BiTe (P3̄m1, #164), Y_Bi defect (site 3 of 3), 1-in-18 replacement | rev-vdW-DF2 (remark: doubtful) | substitution energy E_sub: -0.48 eV
Ba₂V₃O₉ (P2₁, #4), P_V defect (site 1 of 3), 1-in-6 replacement | hybrid DFT (HSE06) (remark: doubtful) | calculated widest DOS gap near the Fermi level E_F: 2.883 eV